Hf2 O1 Zr1 (Cc), (001) biaxial strain, ε = -0.5%
functional: r2SCAN+D3(BJ)
volume per atom: 17.1 Å³ per atom